Calculated properties

According to r2SCAN, Ag1 Al2 Na1 S2 Te2 (C2, #5) has an electron effective mass of 0.24 m_e.

At the PBEsol level, Cs1 K1 Na2 S2 (P4mm, #99) shows an electron effective mass of 0.29 m_e.